According to r²SCAN, tetragonal Zr₂Rh₂Sn (P4/mbm) has a density of 9.03 g/cm³, a cohesive energy of 5.93 eV/atom and a states at Fermi level of 0.45 per eV per atom.
According to r²SCAN, tetragonal ThPtGe (I4₁md) has a density of 12.51 g/cm³, a cohesive energy of 6.34 eV/atom and a states at Fermi level of 0.671 per eV per atom.
At the r2SCAN+U level, monoclinic LiNi₃O₆ (C2/m) shows a density of 4.65 g/cm³ and an energy above competing phases of 60 meV/atom.
At the r2SCAN+rVV10 level, orthorhombic RuBr₂Cl₂ (Cmmm) shows a density of 4.40 g/cm³, an energy above competing phases of -22 meV/atom and a cohesive energy of 3.04 eV/atom.
At the r²SCAN level, tetragonal Nb₅Ni₄P₄ (I4/m) shows a density of 7.90 g/cm³, an energy above competing phases of -49 meV/atom, a cohesive energy of 5.87 eV/atom and a states at Fermi level of 0.41 per eV per atom.
According to r2SCAN+rVV10, K2PtI4Br2 (I4/mmm) has a density of 4.93 g/cm³ and a cohesive energy of 2.81 eV/atom.
According to r2SCAN+rVV10, tetragonal ordered AuI₀.₅Br₀.₅ (P4̄2₁m) has a density of 8.46 g/cm³, an energy above competing phases of 7 meV/atom and a cohesive energy of 2.71 eV/atom.
At the r²SCAN level, Rb2CeBr4F2 (C2/m) shows a density of 3.67 g/cm³, an energy above competing phases of 63 meV/atom and a cohesive energy of 3.89 eV/atom.
At the r2SCAN+rVV10 level, rhombohedral HgTi₄TaF₄ (R3m) shows a density of 7.22 g/cm³, an energy above competing phases of 80 meV/atom, a cohesive energy of 5.18 eV/atom and a states at Fermi level of 0.42 per eV per atom.
According to PBE, NaFePO4 (Cmcm) has a density of 3.57 g/cm³ and a cohesive energy of 4.99 eV/atom. Experimentally, NaFePO4 (maricite, Pnma) has a density of 3.66 g/cm³.
At the r²SCAN level, rhombohedral CaPt₅Sb (R3̄m) shows a density of 14.77 g/cm³, an energy above competing phases of 55 meV/atom, a cohesive energy of 5.28 eV/atom and a states at Fermi level of 0.70 per eV per atom.
At the r²SCAN level, orthorhombic barium titanate (BaTiO₃) (C222₁) shows a density of 5.66 g/cm³, an energy above competing phases of 30 meV/atom and a cohesive energy of 6.43 eV/atom. In experiments on BaTiO3 (P4mm), the density is 6.1 g/cm³.